Y-doped rutile TiO₂ with 2 Y replacing Ti and 1 O vacancy per 24 formula units, lowest-energy config. found, stress = 0, SG P1, ideal rutile axes, a ≤ b
functional: DFT-PBEsol
remark: not checked against measurements; the rutile cell can't hold a distortion that may lower it; undoped rutile TiO2 comes out much too soft; includes local shifts around the defects
average polar displacement of Ti along a: 0.023 angstrom
average polar displacement of Ti along b: 0.032 angstrom
average polar displacement of Ti along c: 0.010 angstrom

bare HfO₂(1̄11) slab of the monoclinic polymorph, reaction Hf(NMe2)4 → Hf(NMe2)3* + NMe2* (dissociative adsorption), surface supercell of 1.31 nm²
functional: RPBE//r²SCAN+rVV10
remark: not checked against measurements
binding energy before reaction (negative if bound): -0.06 eV
reaction energy at the most stable site found, from separated reactants to product: -0.43 eV